RPBE predicts that C on S's site next to Re on Mo's site in 2H-MoS2 (P63/mmc) (2H polytype, at the measured lattice, charge -1, Cs symmetry) has a bond length r(C–Re) in the defect centre of 1.990 Å.